DFT results

According to harmonic transition-state theory on r2SCAN+rVV10//rev-vdW-DF2, the elementary step Si3H8* → SiH3SiHSiH3* + H* on the F-precovered (5.1 per nm²) Si-terminated PtSi(011) surface, axes b < a < c (1.58 nm² cell) (remark: the same calculation in rev-vdW-DF2 missed its lab check on clean surfaces' barriers) has a log10 of the reverse reaction rate per site in s⁻¹ at unit coverages and 300 °C of 9.6.
According to harmonic transition-state theory on optB88-vdW//rev-vdW-DF2, the dissociation of adsorbed NiCl2 into adsorbed NiCl and Cl on CH3-precovered Al/Ni-terminated NiAl(110) (7.5 CH3/nm²) (0.94 nm² cell) (remark: the same calculation in rev-vdW-DF2 missed its lab check on clean surfaces' barriers; the layer rearranges into a lower form than its reference; an adsorbed state may be short-lived; the layer has a lower arrangement that the search missed; the saddle has no imaginary mode on a rigid slab; the layer rearranges into a higher form than its reference, and a lower one may exist; the barrier may be too low, as DFT didn't follow the whole path) has a log10 of the reverse reaction rate per site in s⁻¹ at unit coverages and 300 °C of -0.8.